Zn2MnTa2O8 [C2/c], (010) surface, ending in 4 O over 2 O | r2SCAN+U | magnetic moment within the atomic spheres of the uppermost Mn atoms 4.08 μ_B
Ba2NiWO6 [Fm-3m], (100) surface, ending in half a plane of Ba over O | r2SCAN+U | magnetic moment within the atomic spheres of the uppermost Ni atoms 1.66 μ_B
MnHfSb2O8(130) surface [Cmmm, No. 65], terminated by half a plane of Sb over 2 O | r2SCAN+U | magnetic moment within the atomic spheres of the uppermost Mn atoms 3.30 μ_B
CeRu2Si2(101) surface [I4/mmm, No. 139], terminated by half a plane of Ce over Ru | r²SCAN | magnetic moment within the atomic spheres of the uppermost Ce atoms 1.02 μ_B
CsCl-type TiCo(111) surface, terminated by half a plane of Ti over Co | r²SCAN | magnetic moment within the atomic spheres of the uppermost Co atoms 0.92 μ_B
Mg3MnNi2(111) surface [Fd-3m, No. 227], terminated by half a plane of Mn over 3 Mg | r²SCAN | magnetic moment within the atomic spheres of the uppermost Mn atoms 4.01 μ_B | magnetic moment within the atomic spheres of the uppermost Ni atoms 0.43 μ_B
Sr2MnSi2O7 melilite(100) surface, terminated by O over Sr | r2SCAN+U | magnetic moment within the atomic spheres of the uppermost Mn atoms 3.84 μ_B
SrMnAsF [P4/nmm], (102) surface, ending in MnF over As | r²SCAN | magnetic moment within the atomic spheres of the uppermost Mn atoms 4.08 μ_B
NiCu(0001) surface [R-3m, No. 166], terminated by Cu over Ni | r²SCAN | magnetic moment within the atomic spheres of the uppermost Ni atoms 0.72 μ_B
CaNiP2O7(001) surface [P-1, No. 2], terminated by half a plane of O over half a plane of O and Ca | r2SCAN+U | magnetic moment within the atomic spheres of the uppermost Ni atoms 1.71 μ_B
Gd2CoGe2(20-1) surface [C2/m, No. 12], terminated by Gd over GdGe | r²SCAN | magnetic moment within the atomic spheres of the uppermost Gd atoms 7.09 μ_B | magnetic moment within the atomic spheres of the uppermost Co atoms 1.42 μ_B
La4MnSe7(010) surface [Cm, No. 8], terminated by La4MnSe7 over La4MnSe7 | r2SCAN+rVV10 | magnetic moment within the atomic spheres of the uppermost Mn atoms 4.27 μ_B
Sr3CuPtO6(11-1) surface [C2/c, No. 15], terminated by Sr over Sr and 2 O | r²SCAN | magnetic moment within the atomic spheres of the uppermost Cu atoms 0.61 μ_B
Cu2CoSnSe4(001) surface [I-42m, No. 121], terminated by half a plane of Cu over 2 Se | r²SCAN | magnetic moment within the atomic spheres of the uppermost Co atoms 2.31 μ_B
K2Ni(H2P2O7)2·2H2O(001) surface [P-1, No. 2], terminated by O over H, O and HO | r2SCAN+U | magnetic moment within the atomic spheres of the uppermost Ni atoms 1.74 μ_B
FePO4(112) surface [Cmcm, No. 63], terminated by O over O, O and PO | r2SCAN+U | magnetic moment within the atomic spheres of the uppermost Fe atoms 3.84 μ_B
MnVSbO6(001) surface [Pbcn, No. 60], terminated by O over O and O | r2SCAN+U | magnetic moment within the atomic spheres of the uppermost Mn atoms 4.07 μ_B
Cr2TiTe6(40-1) surface [C2/m, No. 12], terminated by Te over Te, Cr, Te and Ti | r2SCAN+rVV10 | magnetic moment within the atomic spheres of the uppermost Cr atoms 2.88 μ_B
CoIn2(001) surface [P-1, No. 2], terminated by In over CoIn2 | r²SCAN | magnetic moment within the atomic spheres of the uppermost Co atoms 1.37 μ_B
ErNi4Au [F-43m], (110) surface, ending in half a plane of Ni over ErNi2Au | r²SCAN (remark: 4f moments left out) | magnetic moment within the atomic spheres of the uppermost Ni atoms 0.63 μ_B
La2ScCrS6(001) surface [P21/c, No. 14], terminated by half a plane of La2S2 over 2 S, ScCr, 2 S and La2S2 | r²SCAN | magnetic moment within the atomic spheres of the uppermost Cr atoms 2.60 μ_B
NiNb4S8 [P63/mmc], (0001) surface, ending in half a plane of Ni over 4 S | r²SCAN | magnetic moment within the atomic spheres of the uppermost Ni atoms 0.88 μ_B
Sc5Ge2Te2(110) surface [Cmce, No. 64], terminated by half a plane of Sc over Sc and Ge | r²SCAN | magnetic moment within the atomic spheres of the uppermost Sc atoms 0.58 μ_B
La2IrO5(210) surface [I4/m, No. 87], terminated by LaO over IrO3 | r²SCAN | magnetic moment within the atomic spheres of the uppermost Ir atoms 0.28 μ_B
C14 TiMn2(10-10) surface, terminated by Mn over 2 Ti | r²SCAN | magnetic moment within the atomic spheres of the uppermost Mn atoms 3.96 μ_B | magnetic moment within the atomic spheres of the uppermost Ti atoms 0.89 μ_B
VAs [Cmcm], (111) surface, ending in half a plane of V over As | r²SCAN | magnetic moment within the atomic spheres of the uppermost V atoms 0.43 μ_B
Y2VO5(001) surface [C2/c, No. 15], terminated by YO over O | r2SCAN+U | magnetic moment within the atomic spheres of the uppermost V atoms 0.68 μ_B
rock-salt CrN(311) surface, terminated by half a plane of N over Cr | r²SCAN | magnetic moment within the atomic spheres of the uppermost Cr atoms 1.97 μ_B
Fe3Ga4 [C2/m], (110) surface, ending in half a plane of Fe over half a plane of Fe and Ga | r²SCAN | magnetic moment within the atomic spheres of the uppermost Fe atoms 2.79 μ_B
Ba2YFe3O8(102) surface [P4/mmm, No. 123], terminated by half a plane of FeO over Ba | r2SCAN+U | magnetic moment within the atomic spheres of the uppermost Fe atoms 3.38 μ_B
La3FeSiS7(11-20) surface [P63, No. 173], terminated by La over La and S | r²SCAN | magnetic moment within the atomic spheres of the uppermost Fe atoms 2.94 μ_B
TaMnFeAl(110) surface [F-43m, No. 216], terminated by TaMnFeAl over TaMnFeAl | r²SCAN | magnetic moment within the atomic spheres of the uppermost Ta atoms 0.68 μ_B | magnetic moment within the atomic spheres of the uppermost Mn atoms 3.70 μ_B | magnetic moment within the atomic spheres of the uppermost Fe atoms 2.46 μ_B